gaseous Te(NH2), name: amidotellurium; ωB97M-V//ωB97X-D3(BJ); Te 5p share of the orbital emptied by vertical ionization 98 %; root-mean-square radius of the orbital emptied by vertical ionization 1.6 Å
gaseous TeMe(vinyl), name: methyl(vinyl)tellurium; ωB97M-V//ωB97X-D3(BJ); Te 5p share of the orbital emptied by vertical ionization 82 %; C 2p share of the orbital emptied by vertical ionization 15 %; root-mean-square radius of the orbital emptied by vertical ionization 1.9 Å
gaseous TeH(vinyl), name: hydrido(vinyl)tellurium; ωB97M-V//ωB97X-D3(BJ); Te 5p share of the orbital emptied by vertical ionization 89 %; C 2p share of the orbital emptied by vertical ionization 10 %; root-mean-square radius of the orbital emptied by vertical ionization 1.8 Å
gaseous Te(SiH3)Cl, name: chloro(silyl)tellurium; ωB97M-V//ωB97X-D3(BJ); Te 5p share of the orbital emptied by vertical ionization 83 %; Cl 3p share of the orbital emptied by vertical ionization 12 %; H 1s share of the orbital emptied by vertical ionization 4 %; root-mean-square radius of the orbital emptied by vertical ionization 1.8 Å